Calculated properties

We ran ωB97M-V without VV10//ωB97X-D3(BJ) on gaseous CuCp(C2H4) (name: (cyclopentadienyl)(ethylene)copper) (remark: not checked against measurements) and found that its mean static electronic polarizability is 15.6 Å³. We ran r2SCAN on a Ga atom (neighbours O at 1.81, 1.85, 1.85 and 1.94 Å; H at 2.18 Å; nearest metal Ga at 2.73 Å; 2.18 Å from the defect) at interstitial H (charge 0; as H on metal; nearest metals Ga at 2.2 Å, Ga at 2.9 Å, In at 3.1 Å, Ga at 3.3 Å and Ga at 3.3 Å) in amorphous In-Ga oxide (In:Ga = 1:5) (remark: a learned potential made the glass; the structure isn't a minimum in HSE06; this form is never the stable one in HSE06) and found that its net s spin on the atom (in its PAW sphere) is -0.007 electrons, its net p spin on the atom (in its PAW sphere) is -0.001 electrons and its net d spin on the atom (in its PAW sphere) is 0.014 electrons. We ran PBEsol on wurtzite ZnO doped with 16.7% Mg on the cation sites ((0001) growth plane, +2% biaxial strain, disorder represented by a single quasi-random Zn₄₀Mg₈O₄₈ supercell) (remark: not checked against measurements) and found that its lattice constant a is 3.301 Å and its lattice constant c is 5.084 Å. When the reaction O-[C3H9Si]* + HfI4 → O-HfI3* + [C3H9Si]I at a full inhibitor layer of (dimethylamino)trimethylsilane (bound by SiMe3(NMe2) + H* → SiC3H9* + C2H7N; 2.8 per nm²), less one molecule per cell, on amorphous SiO2 with 4.1 OH per nm² (1.45 nm² cell, gas at 10 Pa) is calculated with transition-state theory on optB88-vdW//r2SCAN+rVV10 (remark: not checked against measurements; an unconfirmed saddle; one patch of a glass that a learned potential made; the slab has a lower form; with estimated vibrations), the log10 of the rate constant of the reaction from the adsorbed state in s⁻¹ (250 °C) is -8.6. When an N atom (bonded to 2 C and Si, and to Hf of the surface) of intact adsorbed SiMe3(NMe2) on pristine (1̄11) facet of m-HfO₂ (adsorption density 0.76 nm⁻²) is calculated with r2SCAN+rVV10, the shortest bond length N-C is 1.48 Å, the longest bond length N-C is 1.49 Å, the bond length N-Si is 1.82 Å, the bond length N-Hf (to the surface) is 2.51 Å and the height above the adsorbate-free surface's top heavy atom is 1.7 Å. When interstitial S at the (10 6̄ 4̄ 1)/(8 6̄ 2̄ 9̄) asymmetric grain boundary (70°) of hcp Ru (76 sites prescreened with a machine-learned potential, this one at rank 40 from the most stable, 0.99 solute atoms per square nanometre) is calculated with r2SCAN, the shortest S-Ru distance is 2.12 Å, the Bader charge of the S solute is -0.54 e and the Voronoi volume of the S solute is 11.5 Å³. When a polar Pca2_1 HfO₂(001) slab between the (0001) faces of two hafnium electrodes shorted together (abrupt-interface single-domain slab with 8 cation planes, film lattice imposed in plane on hcp Hf, zero of polarization at cubic fluorite) is calculated with TASK on r2SCAN+rVV10 geometries (remark: the same calculation in HSE06 missed its lab check; the electrode is strained by up to 5.6%), the electron barrier (interface that the polarization points away from) is 1.62 eV, the electron barrier (interface that the polarization points toward) is 2.07 eV, the hole barrier (interface that the polarization points away from) is 4.24 eV and the hole barrier (interface that the polarization points toward) is 3.79 eV. We ran harmonic transition-state theory on rev-vdW-DF2 on splitting of BH₂N(CH₃)₂* into co-products N(CH₃)₂* and BH₂* on the (111) face of molybdenum (remark: this method missed its lab check on barriers) and found that its log10 of the forward rate constant in s⁻¹ (200 °C) is 8.0, its log10 of the forward rate constant in s⁻¹ (300 °C) is 9.0, its log10 of the forward rate constant in s⁻¹ (400 °C) is 9.7, its log10 of the backward rate constant in s⁻¹ (300 °C, per site at unit coverages) is 5.1 and its log10 of the reaction probability per collision from the gas (300 °C) is 0.0.